Computed values

[DFT (r2SCAN)] Rb2LiYF6 [Fm-3m]: volumetric mass density = 4.08 g cm⁻³, energy relative to competing phases = 30 meV/atom, cohesive energy of the solid = 4.85 eV/atom
[DFT (r2SCAN)] Na5CaRh2Ge2 [P4mm, no. 99]: volumetric mass density = 3.11 g cm⁻³, energy relative to competing phases = 52 meV/atom, cohesive energy of the solid = 2.99 eV/atom, DOS at E_F = 0.54 per eV per atom
[DFT (r2SCAN)] W2MoSe6 [P-62m, no. 189]: average volume per atom = 24.0 Å3/atom
[DFT (r2SCAN)] LiZnI5 [P1]: electronic dielectric permittivity ε_el (r2SCAN meta-GGA) = 4.33
[DFT (r2SCAN)] LaTh2 [P4/nmm]: E_f = 0.01 eV/atom
[r2SCAN+rVV10] Li2AlTeI3 [Cm, no. 8]: E_f = -1.01 eV/atom
[r2SCAN+rVV10] TlInCl2 [Fm-3m]: net spin moment = 0.00 μ_B/atom
[DFT (PBEsol)] CdPb3 [Pm-3m, no. 221]: average volume per atom = 28.2 Å3/atom
[r2SCAN+U] melanostibite (Mn2FeSbO6): volumetric mass density = 5.71 g cm⁻³, energy relative to competing phases = 61 meV/atom; vs observed: density 5.63 g/cm³ (ilmenite type)
[r2SCAN with spin-orbit coupling] TlBiS2 [R3m]: VB-edge spin splitting Δ_v from r2SCAN = 37 meV, r2SCAN-calculated Rashba SOC parameter α of the VB edge = 0.82 eV Å, uniaxial share of the spin texture around the valence band maximum, calculated with r2SCAN = 50 %, overall proportion of VBM spin polarization along one axis from r2SCAN = 50 %, r2SCAN spin splitting at the conduction band minimum = 65 meV
[DD-r2SCANH with spin-orbit coupling] RbLuO2 [R-3m]: bandgap difference (lowest direct − fundamental, DD-r2SCANH) = 0.22 eV
[r2SCAN+rVV10] In7Te10 [R32, no. 155]: E_f = -0.42 eV/atom